{"compound": "InTlS", "space_group": "Cmcm, #63", "system": "-1.6% biaxial strain parallel to (001)", "method": "r2SCAN+SOC", "density of states within about 0.2 eV of the Fermi level [states/eV per atom]": 0.176}
{"compound": "CoCu7", "space_group": "Fm-3m", "method": "PBEsol", "remark": "not the ground state", "magnetic moment [μB/atom]": 0.1}
{"compound": "PbCd2SiPAs3", "space_group": "P1, #1", "method": "r2SCAN", "remark": "doubtful: the gap is so narrow that the bands may be inverted", "hole mass (harmonic mean over directions) [m_e]": 0.097}
{"compound": "MgB2GeO6", "space_group": "R-3", "method": "PBEsol", "calculated band gap [eV]": 4.5}
{"compound": "α-vanadia", "method": "HSE06+BSE", "binding energy of the lowest direct exciton [eV]": 1.209, "energy of the lowest bright exciton [eV]": 2.989}
{"compound": "SrB2ZrS3O3", "space_group": "P1, #1", "method": "r2SCAN", "static dielectric constant": 12}
{"compound": "WScN3", "space_group": "P2_1/m, #11", "method": "r2SCAN", "bulk modulus [GPa]": 143}
{"compound": "Mo5Sc", "space_group": "P4/mmm, #123", "method": "PET-MAD-S 1.6 (machine-learned potential)", "bulk modulus [GPa]": 170}
{"compound": "Mo4HfSc", "space_group": "F-43m, #216", "system": "pressure: 5 GPa", "method": "HISS", "calculated band gap [eV]": 0.0}
{"compound": "Ca4CdCuO6", "space_group": "C2/m", "method": "WC", "remark": "doubtful: the cell and its end members may not have kept one structure", "energy of mixing from Ca2CuO3 and Ca2CdO3 in the Immm structure [meV/atom]": 20.07}
{"compound": "Zn3BeSeTe3", "space_group": "Amm2, #38", "method": "WC", "calculated band gap [eV]": 1.0}
{"compound": "Zn2Cd3STe4", "space_group": "Imm2, #44", "method": "PBEsol", "bulk modulus [GPa]": 48}
{"compound": "NiSbO2", "space_group": "C222_1, #20", "method": "MACE-MPA-0 (machine-learned potential)", "remark": "doubtful: it relaxed to a cell whose proportions differ from the given one's by over 8%; without LO-TO splitting", "highest zone-center phonon [cm-1]": 520}
{"compound": "Zn2Ca2SrBaTe6", "space_group": "Amm2, #38", "method": "r2SCAN", "electron effective mass [m_e]": 0.37}
{"compound": "BaAuH3", "space_group": "R3m", "method": "HSE06", "calculated smallest direct gap [eV]": 3.516}
{"compound": "InGaAlP3", "space_group": "C2221", "system": "on the lattice of InGaAlAs3", "method": "r2SCAN", "calculated smallest direct gap [eV]": 1.436}
{"compound": "AlInBa2O5", "space_group": "Imma, #74", "method": "MACE-MPA-0 (machine-learned potential)", "formation energy [eV/atom]": -2.6}
{"compound": "MgBeSn2P4", "space_group": "I-4", "method": "r2SCAN", "lattice constant a [Å]": 5.611, "lattice constant c [Å]": 11.34, "density [g/cm³]": 3.670, "mean distance to the nearest neighbour [Å]": 2.331}
{"compound": "Al4PAs2Sb", "space_group": "I-4, #82", "method": "r2SCAN", "density [g/cm³]": 3.589, "mean distance to the nearest neighbour [Å]": 2.448, "lattice constant a [Å]": 5.751, "lattice constant c [Å]": 11.48, "mean distance from the Al site to its 4 nearest neighbours [Å]": 2.492}
{"compound": "Mo2HfTaP4", "space_group": "Amm2, #38", "method": "LDA", "calculated band gap [eV]": 0.0}
{"compound": "MgGeBi2", "space_group": "I-42d", "method": "r2SCAN", "lattice constant a [Å]": 6.618, "lattice constant c [Å]": 12.56, "density [g/cm³]": 6.214, "mean distance to the nearest neighbour [Å]": 2.786}
{"compound": "cadmium diarsenide", "space_group": "I4_122, #98", "system": "-2.4% uniaxial deformation along [110]", "method": "HSE06", "calculated band gap [eV]": 0.8, "experiment": "unstrained CdAs2 (tetragonal, I4122): band gap 1.0 eV"}
{"compound": "La2Ca3", "space_group": "R-3m, #166", "method": "PET-OMat-S (machine-learned potential)", "formation energy [eV/atom]": 0.0}
{"compound": "BaCu2Te2", "space_group": "P-3m1", "method": "PBEsol", "remark": "doubtful", "static dielectric constant": 18}